Simulation summary

ordered Mg0.8Zn0.2Se (space group Cmc2_1); DD-RSH-CAM with spin-orbit coupling; calculated E_g: 4.2 eV
HfAg2Cs2S4 (space group C222); a thermal average over PBEsol's bands (fitted to HSE06's, with spin-orbit coupling); electron conductivity effective mass (HSE06): 0.475 m_e; hole conductivity effective mass (HSE06 bands): 0.955 m_e